calcium yttrium silver selenide Ca2YAgSe4 in P2/m, No. 10; DFT-HSE06; mean Ca–neighbor distance (6 nearest neighbors) 2.957 Å
Ca3Ga2P4 in C2/c; DFT-HSE06; mean Ca–neighbor distance (6 nearest neighbors) 3.007 Å
calcium lanthanum silver telluride CaLaAgTe3 in P2_1/m, No. 11; DFT-r2SCAN; mean Ca–neighbor distance (6 nearest neighbors) 3.175 Å
barium calcium titanium fluoride Ba2CaTi3F18 in Immm, No. 71; DFT-r2SCAN; mean Ca–neighbor distance (6 nearest neighbors) 2.316 Å